DFT results

compound, symmetry, case, method, mean density of states in a window of roughly ±0.4 eV centred on E_F [states/eV per atom]
Sc3Ni7P4, C2/m, "Pt substituting for Ni (site 2 of 4), 1 in 14", HSE06, 0.393
SrCaCu2O4, "I4/mmm, no. 139", -, r²SCAN+D4, 0.183